Calculated properties

Within RPBE//rev-vdW-DF2, the reaction Ru(CH3)Cp(CO)2* → Ru(CH3)(CO)2* + (Cp)* on Ru(0001) precovered with 1.9 (Cp) per nm² (1.59 nm² cell) (remark: only an estimate, as no saddle converged; the reactant is unbound in this method, so this means little) is found to have a forward barrier Ea,fwd, referenced to the adsorbed reactant of 1.07 eV.